Simulation summary

formula, symmetry, method, remark, enthalpy of mixing ΔH_mix from the P-6m2 end members GaBNAs and AlBNAs [meV/atom]
AlGa2B3N3As3, P-62m, PBEsol+D3(BJ), doubtful: the cell and its end members may not have kept one structure, -4.864